- N_O substitutional defect near the amorphous SiO2–amorphous InGaZnO4 interface, model 2, 3.5 Å deep in a-InGaZnO4, measured from interface 2: HSE06 (remark: one site in one model; includes a wider rearrangement of the stack; this method missed its lab check) transition level above valence band of amorphous InGaZnO4 (+3/0) 1.43 eV